{"compound": "β-phase Ga2O3 (C2/m) doped on Ga sites to Hf/(Hf + Ga) = 2.5 at.% (9.5×10²⁰ Hf atoms/cm³)", "system": "neutral impurity under periodic boundary conditions, site surrounded by 6 O, cell held at the undoped r2SCAN lattice, without spin-orbit coupling", "method": "TASK on r2SCAN geometries", "remark": "not checked against measurements", "ratio of free-electron concentration to dopant concentration": 1}
{"compound": "P63mc phase of ZnO incorporating 1.2×10²¹ Nb atoms per cm³ in place of 2.78% of its Zn atoms", "system": "periodic array of neutral dopants, at the undoped r2SCAN lattice, site symmetry m, no spin-orbit coupling", "method": "HSE06 on r2SCAN geometries", "remark": "not checked against measurements; another form is close in energy, and other methods may prefer it; one dopant per cell can't show mixed charge states", "ratio of free-electron concentration to dopant concentration": 1}
{"compound": "InAs (F-43m) with Ge on 3.12% of the In sites (5.6×10²⁰ cm⁻³)", "system": "periodic array of neutral dopants, at the undoped r2SCAN+rVV10 lattice, no spin-orbit coupling", "method": "HSE06 on r2SCAN geometries", "remark": "not checked against measurements", "ratio of free-electron concentration to dopant concentration": 1, "calculated bandgap of the undoped material [eV]": 0.385}
{"compound": "F-43m SiGe host with bismuth incorporated at 3.12% of the germanium lattice positions (7.3×10²⁰ cm⁻³)", "system": "long-range-ordered alloy, regularly spaced neutral dopants, constrained to the pristine r2SCAN cell, no SO coupling", "method": "HSE06 on r2SCAN geometries", "remark": "not checked against measurements", "ratio of free-electron concentration to dopant concentration": 1, "calculated bandgap of the undoped material [eV]": 1.091}
{"compound": "InGaZnO4 (R3m) containing 3.1×10²¹ cm⁻³ of Nb_Zn defects (25% of Zn sites)", "system": "non-SOC calculation, crystal with distinct Ga and Zn layers, ordered array of charge-neutral dopants, undoped lattice constants from r2SCAN", "method": "HSE06 on r2SCAN geometries", "remark": "not checked against measurements; one dopant per cell can't show mixed charge states", "ratio of free-electron concentration to dopant concentration": 1}
{"compound": "P63mc phase of GaN incorporating 1.2×10²¹ Si atoms per cm³ in place of 2.78% of its Ga atoms", "system": "without spin-orbit coupling, periodic arrangement of neutral dopant atoms, undoped bulk r2SCAN cell dimensions", "method": "TASK on r2SCAN geometries", "remark": "not checked against measurements", "ratio of free-electron concentration to dopant concentration": 1}
{"compound": "β-Ga2O3 (C2/m) with 8.33% Sn occupancy of the Ga sublattice (N_Sn = 3.2×10²¹ cm⁻³)", "system": "periodic supercell, dopant charge state q = 0, site next to 6 O, undoped r2SCAN cell parameters, site point group m, SOC not included", "method": "TASK on r2SCAN geometries", "remark": "not checked against measurements", "ratio of free-electron concentration to dopant concentration": 1}
{"compound": "InGaZnO4 (R3m) containing 3.1×10²¹ cm⁻³ of Y_Zn defects (25% of Zn sites)", "system": "non-SOC calculation, crystal with distinct Ga and Zn layers, ordered array of charge-neutral dopants, undoped lattice constants from r2SCAN", "method": "r2SCAN", "remark": "not checked against measurements", "ratio of free-electron concentration to dopant concentration": 1}
{"compound": "SnO2 (P42/mnm) with F on 2.08% of the O sites (1.1×10²¹ cm⁻³)", "system": "periodic array of neutral dopants, at the undoped r2SCAN lattice, no spin-orbit coupling", "method": "r2SCAN", "remark": "not checked against measurements", "ratio of free-electron concentration to dopant concentration": 1}
{"compound": "InAs (F-43m) with S on 1.56% of the As sites (2.8×10²⁰ cm⁻³)", "system": "periodic array of neutral dopants, at the undoped r2SCAN+rVV10 lattice, no spin-orbit coupling", "method": "TASK on r2SCAN geometries", "remark": "not checked against measurements", "ratio of free-electron concentration to dopant concentration": 1}
{"compound": "Te-substituted 3C-SiC (F-43m, 0.926% of the C sublattice, dopant concentration 4.5×10²⁰ cm⁻³)", "system": "without spin-orbit coupling, periodic arrangement of neutral dopant atoms, undoped bulk r2SCAN cell dimensions", "method": "r2SCAN", "remark": "not checked against measurements", "ratio of free-electron concentration to dopant concentration": 2}
{"compound": "P-substituted Si3Ge (P-4m2 host, Si-site dopant fraction 4.17%, N_P = 1.5×10²¹ cm⁻³)", "system": "ordered alloy, periodic array of neutral dopants, site beside 4 Si, at the undoped r2SCAN lattice, site symmetry -42m, no spin-orbit coupling", "method": "TASK on r2SCAN geometries", "remark": "not checked against measurements; another form is close in energy, and other methods may prefer it", "ratio of free-electron concentration to dopant concentration": 1}
{"compound": "4H-SiC:P (P63mc, [P] = 1.0×10²¹ cm⁻³, 2.08% of Si sites)", "system": "uncharged dopants in a regular array, each on a quasi-cubic site next to 4 carbon atoms, r2SCAN lattice as before doping, 3m symmetry at the dopant, SOC ignored", "method": "HSE06 on r2SCAN geometries", "remark": "not checked against measurements; another form is close in energy, and other methods may prefer it", "ratio of free-electron concentration to dopant concentration": 1}
{"compound": "W-substituted SnO2 (P42/mnm, 2.08% of the Sn sublattice, dopant concentration 5.7×10²⁰ cm⁻³)", "system": "without spin-orbit coupling, periodic arrangement of neutral dopant atoms, undoped bulk r2SCAN cell dimensions", "method": "TASK on r2SCAN geometries", "remark": "not checked against measurements; one dopant per cell can't show mixed charge states; dopant states pin the Fermi level, so the carrier count is an estimate", "ratio of free-electron concentration to dopant concentration": 0.79}
{"compound": "InGaZnO4 (R3m) doped with fluorine to 7.7×10²⁰ atoms/cm³ (1.56% of the oxygen sites)", "system": "crystal with Ga and Zn in separate layers, periodic array of neutral dopants, site beside 1 Ga and 3 Zn, at the undoped r2SCAN lattice, site symmetry 3m, no spin-orbit coupling", "method": "LAK on r2SCAN geometries", "remark": "not checked against measurements; another form is close in energy, and other methods may prefer it", "ratio of free-electron concentration to dopant concentration": 1}
{"compound": "InGaZnO4 (R3m) containing 1.4×10²¹ cm⁻³ of Si_Ga defects (11.1% of Ga sites)", "system": "non-SOC calculation, crystal with distinct Ga and Zn layers, ordered array of charge-neutral dopants, undoped lattice constants from r2SCAN", "method": "HSE06 on r2SCAN geometries", "remark": "not checked against measurements", "ratio of free-electron concentration to dopant concentration": 1, "calculated bandgap of the undoped material [eV]": 2.995}